Cd3SnSe4 (I-42m) by r2SCAN+D3(BJ) (remark: doubtful) => m_e* 0.77 m_0
Mn₆SSe₂Te₃ (Pm), lattice parameters set to Mg₆SSe₂Te₃ values by r²SCAN => highest spin moment of any atom 4.590 μ_B
AgPd₃ (C2/m) by PET-OMAD-S (machine-learned potential) => highest Γ-point phonon frequency of the simulation cell 222.2 cm⁻¹
BiCa₄Te₂I (I4/mmm) by LDA => c13 13.01 GPa, c33 80.91 GPa, c44 18.40 GPa, ν_H 0.233, speed of sound (longitudinal, polycrystalline) 3.811 km s⁻¹, aggregate shear-wave velocity V_S 2.249 km s⁻¹
WCaO₄ (I4₁/a), ε_[001] = +1%, uniaxial by r²SCAN => wavenumber of the lowest-lying optical phonon at the Brillouin zone centre (negative if imaginary) 82.75 cm⁻¹, one-third of the trace of the high-frequency dielectric tensor 3.587, mean long-wavelength refractive index 1.894, birefringence Δn (n_e − n_o) 0.013 [experiment: unstrained WCaO4 (scheelite, I41/a): electronic permittivity 3.65 (in the basal plane), refractive index 1.9368 (single crystal), size of the birefringence 0.017 (at 589 nm)]
Nb₃TaSe₂ (P4mm), -1.5% biaxial strain parallel to (001) by HSE06+D3(BJ) => wavenumber of the lowest-lying optical phonon at the Brillouin zone centre (negative if imaginary) 74.38 cm⁻¹
TaNbC₂ (R3̄m) by PBEsol => bulk resistivity at room temperature 18.0 μΩ cm
Pt₂ScMgSr (I4̄m2), lattice parameters set to SrMgTiPt₂ values by HSE06 => calculated energy gap 0.00 eV
KCsH₂S₂ (Pm), (100) in-plane biaxial strain of +2%, no out-of-plane cell relaxation by r²SCAN (remark: without LO-TO splitting) => ω_max(Γ) 2660 cm⁻¹
Zn₂Lu₂AsSbO₂ (P4mm) by PET-MAD-S 1.6 (machine-learned potential) => incompressibility 78 GPa
AgLaSrS₃ (C2/m) by r²SCAN => density ρ 4.734 g/cc, mean NN distance 2.785 Å, lattice constant a 18.03 Å, b-axis lattice constant 4.103 Å, unit cell dimension c 8.433 Å, conventional unit cell angle β 104.4 degrees
ReAlGe (P4/nmm) by PBEsol => c33 397.5 GPa, c44 175.8 GPa, ν_H 0.197, speed of sound (longitudinal, polycrystalline) 6.115 km s⁻¹, aggregate shear-wave velocity V_S 3.755 km s⁻¹, Debye temperature from elastic wave velocities 508.7 K
IrRbTe₂ (P6₃/mmc) by PBEsol => Debye temperature from elastic wave velocities 195.4 K
CaLi₂GeSe₂S₂ (Fmm2) by r²SCAN (remark: without LO-TO splitting) => ω_max(Γ) 397 cm⁻¹
Fe₉Ge (C2/m), under 20 GPa pressure by r²SCAN => lattice constant a 11.82 Å, b-axis lattice constant 3.926 Å, unit cell dimension c 4.828 Å, density ρ 8.859 g/cc, mean NN distance 2.394 Å, min. Fe–1NN distance 2.374 Å [experiment: Fe0.9Ge0.1 (α solid solution, Im-3m) at ambient pressure: density 7.97 g/cm³ (heat treated at 1000 C)]
Nb₃TaBC₃ (Cm) by WC (remark: doubtful: it includes the strain energy of another functional's geometry) => mixing energy relative to TaNb₃B₄ and TaNb₃C₄ in the Cm structure 465.3 meV/atom
Al₄AuCaGe₂ (R3̄m) by HSE06 => D(E) averaged from about 0.2 eV below to about 0.2 eV above E_F 0.141 states/eV per atom
KFeI4 (P-4) by PBEsol => hole effective mass (harmonic mean over directions) 1.560 m_0, highest Γ-point phonon frequency of the simulation cell 244.2 cm⁻¹, highest spin moment of any atom 3.516 μ_B
HfScP₂ (I4₁/amd) by PBEsol => incompressibility 130 GPa
Al₃GaPt₄ (P4/mmm) by SCAN => D(E) averaged from about 0.2 eV below to about 0.2 eV above E_F 0.311 states/eV per atom
Ru7Al (Fm-3m) by LDA => calculated energy gap 0.00 eV
SnAl₂O₅ (Cmcm) by rev-vdW-DF2 => calculated energy gap 3.41 eV
GaZn₂AuLa (I4̄m2) by SevenNet-l3i5 (machine-learned potential) => c44 23.65 GPa, ν_H 0.395, speed of sound (longitudinal, polycrystalline) 3.472 km s⁻¹, aggregate shear-wave velocity V_S 1.448 km s⁻¹, Debye temperature from elastic wave velocities 177.8 K
Al₃In₂PAs₄ (I4̄m2), under 4 GPa pressure by r²SCAN (remark: without LO-TO splitting) => ω_max(Γ) 432 cm⁻¹